Task: estimate the PET-OMat-S (machine-learned potential) result for tetragonal Ag1 Cu1 In2 Te4 (I$\bar{4}$2m, #121).
Answer: mean atomic volume 33.0 A^3/atom

Task: estimate the rVV10 result for monoclinic Pt3 Se4 Te2 (Cm, #8).
Answer: mean atomic volume 23.3 A^3/atom

Q: What does r²SCAN give for trigonal I6 Pb1 Th1 (P$\bar{3}$1c, #163)?
A: The mean atomic volume is 46.4 A^3/atom.

Task: estimate the r²SCAN result for hexagonal Al1 Ga2 Sb3 (P6$_3$mc, #186).
Answer: mean atomic volume 29.0 A^3/atom